First-principles data

| Crystal | Symmetry | Functional | Formation energy [eV per atom] |
|---|---|---|---|
| NbIr2Al | Fm-3m | PET-OMat-S (machine-learned potential) | -0.50 |
| Na4SnPb3Br12 | I4/m | MACE-MPA-0+D3(BJ) (machine-learned potential) | -1.28 |
| cubic FeRuBa<sub>2</sub>O<sub>6</sub> | Fm-3m, no. 225 | DFT-PBEsol | -1.98 |
| tetragonal Al<sub>4</sub>CN<sub>2</sub>S | I-42m, no. 121 | DFT-r2SCAN | -1.08 |